First-principles data

DFT (PBE) predicts that HfTi3O8 in C2/m (+3% [010] uniaxial strain, lateral dimensions fixed) has a theoretical minimum direct band gap of 1.827 eV. SCAN gives CsAlSeTe in Fmmm (-1.5% [010] uniaxial strain) a theoretical minimum direct band gap of 2.688 eV.